DFT results

intermetallic Sr$_3$PdBi$_2$ (Pnma) / r2SCAN+rVV10 / Pd 4d PDOS per atom integrated over occupied states: 9.6 / normalized first moment of the occupied Pd 4d projected density of states about the VBM: -2.60 eV / Bi 6s PDOS per atom integrated over occupied states: 1.8 / normalized first moment of the occupied Bi 6s projected density of states about the VBM: -10.56 eV / Bi 6p PDOS per atom integrated over occupied states: 4.7 / normalized first moment of the occupied Bi 6p projected density of states about the VBM: -1.96 eV
calcium platinum gallium oxide (Ca$_2$PtGaO$_6$) (P2$_1$/c) / r²SCAN / elastic stiffness C44: 98.1 GPa / elastic stiffness C55: 75.8 GPa / elastic stiffness C66: 68.7 GPa / elastic stiffness C15: -5.1 GPa / elastic stiffness C25: -6.1 GPa / elastic stiffness C35: 8.5 GPa
Ca2Ru3O8 (C2/m) / r²SCAN / avg. Bader charge (Ca): 1.63 e / avg. Bader charge (Ru): 1.83 e / avg. Bader charge (O): -1.09 e
sodium cerium bromide (Na$_2$CeBr$_6$) (R$\bar{3}$) / r2SCAN+rVV10 / shear elastic modulus: 6.9 GPa / E-modulus: 17.5 GPa / Poisson's ratio σ: 0.28 / volumetric mass density: 3.88 g/cm^3 / bulk modulus (K): 12.8 GPa / elastic anisotropy (universal index): 0.75